Calculated properties

Task: estimate the r2SCAN result for Sr2Pt2In (space group Immm) (element: H).
Answer: calculated electronic band gap with the voids filled by H atoms 0.00 eV

Task: estimate the r2SCAN result for YNi3CuAl (space group P2/m).
Answer: calculated electronic band gap with the voids filled by H atoms 0.00 eV